First-principles data

sapphire (Al2O3), point defect In_Al, charge -1, spin 1/2, about C3 symmetry, nucleus: Al with 6 O at 1.82 to 1.99 Å, 3.74 Å from the atom with the most spin, mean of 3 alike; DD-PBE0 on HSE06 geometries (remark: this charge is never the stable one; the isotropic part lacks core polarization); ²⁷Al isotropic hyperfine coupling constant 4.73 MHz; axial part b of the aluminum-27 hyperfine interaction (A∥ = A_iso + 2b) 0.22 MHz